GFN1-xTB (tight binding) predicts that Al4 As3 Sb1 (space group P-43m) (+0.75% biaxial strain parallel to (001)) has an energy relative to the unstrained cell of 0.552 meV/atom and a mean in-plane stress, positive in tension of 0.510 GPa.

r2SCAN+D3(BJ)-ATM gives Pt1 S2 (space group P-3m1) (-1.6% biaxial strain parallel to (0001)) (remark: doubtful: it relaxed to a cell whose proportions differ from the given one's by over 8%) an energy relative to the unstrained cell of 6.586 meV/atom and a mean in-plane stress, positive in tension of -3.456 GPa.

HSE06 predicts that Al2TeSe (space group P-6m2) (+1.5% shear strain between [11-20] and [0001]) (remark: doubtful: it includes the strain energy of another functional's geometry) has an energy relative to the unstrained cell of 0.178 meV/atom.

PBEsol gives Li1 Na1 S2 (space group P3m1) (+1% biaxial strain parallel to (0001)) an energy relative to the unstrained cell of 0.863 meV/atom and a mean in-plane stress, positive in tension of 0.821 GPa.

EAM (force field) gives Fe3 Ni2 (space group Fmmm) (+0.5% biaxial strain parallel to (001)) an energy relative to the unstrained cell of 0.633 meV/atom and a mean in-plane stress, positive in tension of 1.785 GPa.

rigid-ion Morse (force field) gives Mg3 O8 Si2 Zn1 (space group R-3m) (ε_biax = +2.4% in the (0001) plane, all other strains zero) an energy relative to the unstrained cell of 14.21 meV/atom and a mean in-plane stress, positive in tension of 9.270 GPa.

r2SCAN+D3(BJ)+SOC predicts that MgTe (space group Fm-3m) (+2% uniaxial strain along [111], other dimensions held) has an energy relative to the unstrained cell of 3.098 meV/atom and a uniaxial stress, positive in tension of 1.906 GPa.

PBE predicts that trirutile-type Li2TiF6 (-4.5% biaxial strain parallel to (001)) has an energy relative to the unstrained cell of 18.46 meV/atom and a mean in-plane stress, positive in tension of -6.271 GPa.